First-principles data

crystal & symmetry & system & method & remark & result \\
\hline
Pb$_2$NiVO$_6$ & C2/m & - & PBE+U & - & ΔH$_f$ -1.65 eV/atom \\
KCuAs & P6$_3$/mmc & - & PBEsol & - & density 4.035 g/cc; mean nearest-neighbor separation 2.714 Å; lattice parameter a 4.030 Å; cell parameter along the c axis 10.39 Å; average distance from the Cu site to its 3 nearest neighbors 2.327 Å \\
La2SO6 & C2/c & - & PBE & - & directional harmonic mean hole mass ⟨1/m$_h$*⟩⁻¹ 3.229 m_0 \\
TaAgCo$_2$ & P4/mmm & - & PBEsol & - & lowest optical-branch frequency at the BZ center (negative for an imaginary mode) 102.8 cm-1 \\
Cd$_2$MgZnS$_4$ & P222$_1$ & - & PBEsol & - & electron effective mass 0.17 m_0 \\
TiVSi$_2$ & Cmmm & - & rVV10 & doubtful & mean magnitude of the group velocity on the Fermi surface 3.328 10⁵ m/s \\
AuAlS$_2$ & P6$_3$/mmc & - & mBJ & - & calculated E$_g$^dir 2.597 eV \\
Hf$_2$SnS$_6$ & - & ultrathin sheet, at the lattice parameters of Hf$_2$TiS$_6$ & rev-vdW-DF2 & - & conduction band minimum below the vacuum level 5.46 eV \\